ordered K$_{0.5}$Na$_{0.5}$LiSe in P4mm, #99; PET-OMat-S (machine-learned potential); bulk modulus: 23 GPa
fluorite-type platinum dialuminide; GGA-PBE; bulk modulus: 125 GPa
Zr$_3$Si$_3$N$_8$ in Pm, #6; MACE-MPA-0+D3(BJ) (machine-learned potential); bulk modulus: 127 GPa
cubic sodium selenoantimonate; PET-OMAD-S (machine-learned potential); bulk modulus: 21 GPa
MoCrN$_2$ in R$\bar{3}$m, #166; MACE-MPA-0 (machine-learned potential) (remark: not the ground state; doubtful: it relaxed to a cell whose proportions differ from the given one's by over 8%); bulk modulus: 220 GPa
Y2InGaO6 in P-6m2; MACE-MPA-0 (machine-learned potential); bulk modulus: 155 GPa
alpha-quartz GeO2 in P3121; PBE+D3(BJ); bulk modulus: 44 GPa; vs experiment: bulk modulus = 35 GPa (quartz)
InScB2S6 in R-3; PET-OMat-S+D3(BJ) (machine-learned potential); bulk modulus: 76 GPa